DFT-r2SCAN gives orthorhombic InZnZrSc (space group Pmmm) a d_NN(Sc–Zn) of 3.04 angstrom and a d_NN(Zr–In) of 3.04 angstrom. DFT-r2SCAN predicts that orthorhombic RuTa₃N (space group Cmcm) has an EFG V_zz (Ru) of -9.20 ×10²¹ V/m², an EFG asymmetry parameter η at the Ru site of 0.81, a magnitude of e²qQ/h at the Ru site of 102 MHz, a frequency of the uppermost Ru NQR line of 27.9 MHz, an EFG V_zz (N) of -0.62 ×10²¹ V/m² and an EFG asymmetry parameter η at the N site of 0.69. DFT-r2SCAN predicts that orthorhombic TiHf₂N₂ (space group Pnma) has a free-carrier plasma frequency of 3.00 eV, an rms band velocity at the Fermi level of 3.66 ×10⁵ m/s, a ρ_0 × λ of 22.9 ×10⁻¹⁶ Ω m², a lowest Drude plasma frequency of 2.29 eV, a largest principal value of ω_p of 3.41 eV and a resistivity × MFP along the best axis of 17.9 ×10⁻¹⁶ Ω m². r2SCAN+U+rVV10 gives Cr2MoO8 (space group Cm) a net magnetic moment μ of 0.00 μ_B/atom. r2SCAN+rVV10 predicts that orthorhombic ThMnRbSe₃ (space group Cmcm) has a net magnetic moment μ of 0.67 μ_B/atom. r2SCAN+rVV10 predicts that BaCuBiSb (space group P4/nmm) has a L* (CIELAB colour) of 64, a redness (a*) of 16, a b* value of -3 and a CIELAB chroma C* of 17. r2SCAN+rVV10 predicts that triclinic C₂₆H₂₈CoF₂N₄O₁₀ (space group P1̄) has a density of states effective mass for electrons of 12 m₀, an effective density of states in the conduction band at room temperature of 1e+21 cm^-3, an energy separation to the next conduction band of the same spin of 0.47 eV, an E_CBM(opposite spin) − E_CBM of 0.49 eV, a valence-band density-of-states effective mass of 15 m₀ and a valence-band effective DOS at room temperature of 1.4e+21 cm^-3. DFT-r2SCAN gives hexagonal V₃Pd₂TeS₆ (space group P6̄2m) an average imaginary part of the interband relative permittivity (800–2500 nm) of 19. DFT-HSE06 gives tetragonal AuRb₅O₂S (space group P4/mmm) a calculated energy band gap of 2.47 eV. DFT-r2SCAN predicts that Y15HfO24 (space group C2) has a PDOS(E_F) of yttrium 4d orbitals per eV per atom of Y of 0.18, a PDOS(E_F) of hafnium 5d orbitals per eV per atom of Hf of 0.061 and a PDOS(E_F) of oxygen 2p orbitals per eV per atom of O of 0.025. DFT-r2SCAN predicts that orthorhombic AuPd₃Am₄ (space group Pmm2) has a DOS(E_F) of 0.61 per eV per atom. r2SCAN+rVV10 predicts that triclinic C₁₆H₁₁BrO₂ (space group P1̄) has an atomic volume of 10.1 Å3/atom.